compound  symmetry  functional  remark  result
AuPt  P4/nmm  r²SCAN  -  density 19.91 g/cm^3; average nearest-neighbor distance 2.801 Å; lattice constant a 2.818 Å; c-axis lattice parameter 8.235 Å; closest interatomic contact involving gold 2.818 Å
MoTi4C5  I4/m  SCAN  doubtful: it includes the strain energy of another functional's geometry  formation enthalpy -0.9 eV/atom